Simulation summary

titanium oxide Ti5O8 (Cmc2_1, #36) | r2SCAN+U | net magnetic moment μ: 0.00 μB/atom
SrPb2SnTeSe3 (Pmmm, #47) | r2SCAN+rVV10 | net magnetic moment μ: 0.00 μB/atom
SrHgSb2O7 (P4_122, #91) | HSE | net magnetic moment μ: 0.00 μB/atom
Ag2BeSnSe4 (I-4) | r2SCAN+rVV10 | net magnetic moment μ: 0.00 μB/atom
MnCr2O6 (P42/mnm) | r2SCAN+U | net magnetic moment μ: 0.78 μB/atom
barium copper oxide BaCuO2 (P4_2/mmc, #131) | r2SCAN+U | net magnetic moment μ: 0.00 μB/atom
FeSi2O6 (C2/c) | r2SCAN+U | net magnetic moment μ: 0.00 μB/atom
zirconium titanium nitride Zr3TiN5 (P6_3/mmc, #194) | r²SCAN | net magnetic moment μ: 0.00 μB/atom
strontium copper zinc fluoride SrCuZnF7 (C2/c, #15) | r²SCAN | net magnetic moment μ: 0.20 μB/atom
K2NiF4-type Ba2ZrS4 | HSEsol | net magnetic moment μ: 0.00 μB/atom
hexagonal Pd2Ge | r²SCAN | net magnetic moment μ: 0.00 μB/atom
strontium zinc nitride Sr2ZnN2 (I4/mmm, #139) | r²SCAN | net magnetic moment μ: 0.00 μB/atom